TaPO₅ (C2/c) by DFT (r2SCAN) => mean distance from the Ta site to its 6 nearest neighbours 1.974 Å
HfTa₃C₄ (C2/m) by DFT (r2SCAN) => mean distance from the Ta site to its 6 nearest neighbours 2.243 Å